Computed values

Q: What does evGW0@PBEsol give for In7Te10 [R32] (P = 6 GPa)?
A: The theoretical Eg is 1.4 eV.